Computed values

Calculations on WMoS2Se2 (P3m1, #156) with r2SCAN+D3(BJ) yield a mean atomic volume of 19.1 Å³ per atom.